WC predicts that ordered CuCoP0.5As0.5 (P4mm) has a density of electronic states g(E) within roughly 0.2 eV on either side of the Fermi level of 0.628 states/eV per atom.
PBEsol predicts that CGeSn2 (R3m) has a density of electronic states g(E) within roughly 0.2 eV on either side of the Fermi level of 0.164 states/eV per atom.
rVV10 gives Ir2N (P6_3/mmc) a density of electronic states g(E) within roughly 0.2 eV on either side of the Fermi level of 0.943 states/eV per atom.
r²SCAN+rVV10 predicts that CrB-type BMo has a density of electronic states g(E) within roughly 0.2 eV on either side of the Fermi level of 0.421 states/eV per atom and an average band velocity magnitude at EF of 6.136 10⁵ m/s.
r²SCAN gives Nb3VC2N2 (Cm) (-1% uniaxial strain along [001]) a density of electronic states g(E) within roughly 0.2 eV on either side of the Fermi level of 0.547 states/eV per atom.
PBEsol predicts that Ti4CrFe2Pt (R3m) (remark: doubtful) has a density of electronic states g(E) within roughly 0.2 eV on either side of the Fermi level of 0.368 states/eV per atom.
LDA (VWN) gives MoS3SeTa (P3m1) a density of electronic states g(E) within roughly 0.2 eV on either side of the Fermi level of 0.435 states/eV per atom.
PBE predicts that AlC2SiTi4 (Pm) (at 20 gigapascals) has a density of electronic states g(E) within roughly 0.2 eV on either side of the Fermi level of 0.384 states/eV per atom.
r²SCAN gives O4RhSr2 (I4/mmm) a density of electronic states g(E) within roughly 0.2 eV on either side of the Fermi level of 0.323 states/eV per atom, a spin polarisation in the vicinity of the Fermi level of -87.19 % and a highest spin moment of any atom of 0.739 μ_B.
rSCAN predicts that CHfMoN (P3m1) has a density of electronic states g(E) within roughly 0.2 eV on either side of the Fermi level of 0.350 states/eV per atom and an average band velocity magnitude at EF of 3.631 10⁵ m/s.
PBE gives TaTe4Ti (P-3m1) (-4.5% strain applied along the [11-20] axis) a density of electronic states g(E) within roughly 0.2 eV on either side of the Fermi level of 0.629 states/eV per atom.
PBE gives SrLuAl4Ge4 (P2/m) (+0.8% biaxial strain in the (001) plane) a density of electronic states g(E) within roughly 0.2 eV on either side of the Fermi level of 0.222 states/eV per atom and an average in-plane stress (σxx + σyy)/2 (tensile > 0) of 0.925 GPa.
optB88-vdW gives zinc blende NTa a density of electronic states g(E) within roughly 0.2 eV on either side of the Fermi level of 0.628 states/eV per atom and an average band velocity magnitude at EF of 3.954 10⁵ m/s.
rSCAN gives CoPd3Ge2Si2 (Pm) (at 3 GPa) a density of electronic states g(E) within roughly 0.2 eV on either side of the Fermi level of 0.275 states/eV per atom.
In experiments on Mn (α (A12), I-43m) at ambient pressure, the ordered moment is 0.5 μB (for Mn, 24g2 site). PBEsol predicts that Mn (Im-3m) (at 9 GPa) has a density of electronic states g(E) within roughly 0.2 eV on either side of the Fermi level of 1.948 states/eV per atom, an average band velocity magnitude at EF of 3.106 10⁵ m/s, a spin polarisation in the vicinity of the Fermi level of 28.84 % and a highest spin moment of any atom of 0.543 μ_B.
optB86b-vdW predicts that CdS2Sn (P4/mmm) has a density of electronic states g(E) within roughly 0.2 eV on either side of the Fermi level of 0.180 states/eV per atom and an average band velocity magnitude at EF of 6.716 10⁵ m/s.
r²SCAN gives Mo4TaTiW2 (P4/mmm) ((001)-plane biaxial strain: +2.25%) a density of electronic states g(E) within roughly 0.2 eV on either side of the Fermi level of 0.581 states/eV per atom.
PBEsol predicts that CaCd4Sb4Zr (P2/m) ((001)-plane biaxial strain: -1%) (remark: doubtful) has a density of electronic states g(E) within roughly 0.2 eV on either side of the Fermi level of 0.372 states/eV per atom.
PW91 gives Ga2Li3 (R-3m) (fixed Li3Al2 cell) a density of electronic states g(E) within roughly 0.2 eV on either side of the Fermi level of 0.198 states/eV per atom.
PBEsol gives Zr6FeTe2 (P-62m) (+3% biaxial strain in the (0001) plane, other dimensions held) a density of electronic states g(E) within roughly 0.2 eV on either side of the Fermi level of 0.778 states/eV per atom.
revPBE predicts that D022 Pd3V (I4/mmm) ((001) plane strained biaxially by +2.4%, remaining dimensions unchanged) has a density of electronic states g(E) within roughly 0.2 eV on either side of the Fermi level of 0.859 states/eV per atom, an average band velocity magnitude at EF of 2.904 10⁵ m/s, a spin polarisation in the vicinity of the Fermi level of 49.29 % and a highest spin moment of any atom of 1.067 μ_B.
PBE gives Cd2PdZn (Pmm2) a density of electronic states g(E) within roughly 0.2 eV on either side of the Fermi level of 0.309 states/eV per atom and an average band velocity magnitude at EF of 9.598 10⁵ m/s.
optB88-vdW predicts that CoNiPtSi6 (I4mm) (at 6 gigapascals) has a density of electronic states g(E) within roughly 0.2 eV on either side of the Fermi level of 0.135 states/eV per atom.
LDA gives Al3As3V2 (R32) a density of electronic states g(E) within roughly 0.2 eV on either side of the Fermi level of 0.572 states/eV per atom, a spin polarisation in the vicinity of the Fermi level of -33.77 % and a highest spin moment of any atom of 1.313 μ_B.